First-principles data

ωB97X-D3(BJ) gives the gas-phase abstraction SiH3CH3 + OH → SiH3CH2 + H2O an activation entropy at 298 K and 1 bar (from separated reactants, doublet path) of -105.0 J/(mol K) and a zero-point contribution to the activation enthalpy (from separated reactants, doublet path) of -7.1 kJ/mol.
ωB97X-D3(BJ) predicts that the gas-phase oxidative addition PtCl2(CO)2 + HCl → PtHCl3(CO)2 has an activation entropy at 298 K and 1 bar (from separated reactants, singlet path) of -132.2 J/(mol K) and a zero-point contribution to the activation enthalpy (from separated reactants, singlet path) of -1.3 kJ/mol.
ωB97X-D3(BJ) gives the gas-phase ligand exchange NbF5 + BCl3 → NbClF4 + BCl2F an activation entropy at 298 K and 1 bar (from separated reactants, singlet path) of -163.5 J/(mol K) and a zero-point contribution to the activation enthalpy (from separated reactants, singlet path) of 1.4 kJ/mol.
ωB97X-D3(BJ) gives the gas-phase reaction Ru(C2H5)Cp(CO)2 + C6H5OH → Ru(OC6H5)(C2H5)(CO)2 + CpH (second reactant: a molecular model of a phenolic hydroxyl; surface modeled: an oxidised carbon mask, or a resist) an activation entropy at 298 K and 1 bar (from separated reactants, singlet path) of -185.5 J/(mol K) and a zero-point contribution to the activation enthalpy (from separated reactants, singlet path) of -11.1 kJ/mol.
ωB97X-D3(BJ) predicts that the gas-phase reaction MoF6 + cyclo[CH2SiH2CH2SiH2] → Mo(CH2SiH2CH2SiH2F)F5 (second reactant: a molecular model of a carbosilane ring of two Si; surface modeled: a low-k organosilicate) has an activation entropy at 298 K and 1 bar (from separated reactants, singlet path) of -176.4 J/(mol K) and a zero-point contribution to the activation enthalpy (from separated reactants, singlet path) of 9.0 kJ/mol.
ωB97X-D3(BJ) predicts that the gas-phase reaction HfCpCl3 + cyclo[OSiH2OSiH2] → Hf(OSiH2OSiH2(cyclo[CHCHCHCHCH]))Cl3 (second reactant: a molecular model of a siloxane ring of two Si; surface modeled: silica) has an activation entropy at 298 K and 1 bar (from separated reactants, singlet path) of -184.3 J/(mol K) and a zero-point contribution to the activation enthalpy (from separated reactants, singlet path) of 0.3 kJ/mol.
ωB97X-D3(BJ) gives the gas-phase reaction Al(CH3CH(CH3)O)(CH3)2 + Si(OCH3)(OSiH3)3 → Al(OSi(OSiH3)3)(CH3CH(CH3)O)(CH3) + C2H6 (second reactant: a molecular model of a methoxy group; surface modeled: silica) an activation entropy at 298 K and 1 bar (from separated reactants, singlet path) of -273.3 J/(mol K) and a zero-point contribution to the activation enthalpy (from separated reactants, singlet path) of 5.4 kJ/mol.
ωB97X-D3(BJ) gives the gas-phase protolysis MoOCl4 + HN(CH3)2 → MoO(N(CH3)2)Cl3 + HCl an activation entropy at 298 K and 1 bar (from separated reactants, singlet path) of -171.9 J/(mol K) and a zero-point contribution to the activation enthalpy (from separated reactants, singlet path) of -9.1 kJ/mol.
ωB97X-D3(BJ) gives the protolytic ligand substitution of WF6(g) with (CH3)3CNH2(g) that produces W((CH3)3CNH)F5(g) and releases HF(g) an activation entropy at 298 K and 1 bar (from separated reactants, singlet path) of -176.4 J/(mol K) and a zero-point contribution to the activation enthalpy (from separated reactants, singlet path) of 1.3 kJ/mol.
ωB97X-D3(BJ) predicts that the gas-phase reaction Ru(C2H5)Cp(CO) + SiF(OH)(OSiH3)2 → RuH(OSiF(OSiH3)2)(C2H5)Cp(CO) (second reactant: a molecular model of a silanol beside a fluoride; surface modeled: silica) has an activation entropy at 298 K and 1 bar (from separated reactants, singlet path) of -215.1 J/(mol K) and a zero-point contribution to the activation enthalpy (from separated reactants, singlet path) of -1.3 kJ/mol.
ωB97X-D3(BJ) predicts that the gas-phase protolysis CoCp(CO)2 + HCOOH → Co(HCOO)(CO)2 + CpH has an activation entropy at 298 K and 1 bar (from separated reactants, singlet path) of -169.9 J/(mol K) and a zero-point contribution to the activation enthalpy (from separated reactants, singlet path) of -12.5 kJ/mol.
ωB97X-D3(BJ) gives the gas-phase reaction HF + SiH(NH2)3 → H2 + SiF(NH2)3 (second reactant: a molecular model of a hydride on nitride; surface modeled: silicon nitride) an activation entropy at 298 K and 1 bar (from separated reactants, singlet path) of -155.3 J/(mol K) and a zero-point contribution to the activation enthalpy (from separated reactants, singlet path) of 2.8 kJ/mol.
ωB97X-D3(BJ) gives the gas-phase reaction Ru(chd)(CO)2 + B(OH)(OSiH3)2 → RuH(OB(OSiH3)2)(chd)(CO)2 (second reactant: a molecular model of boron's hydroxyl; surface modeled: silica; chd: 1,3-cyclohexadiene) an activation entropy at 298 K and 1 bar (from separated reactants, singlet path) of -190.0 J/(mol K) and a zero-point contribution to the activation enthalpy (from separated reactants, singlet path) of -10.1 kJ/mol.
ωB97X-D3(BJ) gives the gas-phase ligand-exchange reaction VOCl3 + AlH3 → VH(O)Cl2 + AlH2Cl an activation entropy at 298 K and 1 bar (from separated reactants, singlet path) of -148.9 J/(mol K) and a zero-point contribution to the activation enthalpy (from separated reactants, singlet path) of 10.0 kJ/mol.
ωB97X-D3(BJ) gives the gas-phase oxidative addition IrCp(CO) + NH3 → IrH(NH2)Cp(CO) an activation entropy at 298 K and 1 bar (from separated reactants, singlet path) of -162.9 J/(mol K) and a zero-point contribution to the activation enthalpy (from separated reactants, singlet path) of -1.6 kJ/mol.
ωB97X-D3(BJ) predicts that the bimolecular gas-phase abstraction step CH3 + TiI4 → CH3I + TiI3 has an activation entropy at 298 K and 1 bar (from separated reactants, doublet path) of -132.7 J/(mol K) and a zero-point contribution to the activation enthalpy (from separated reactants, doublet path) of 14.6 kJ/mol.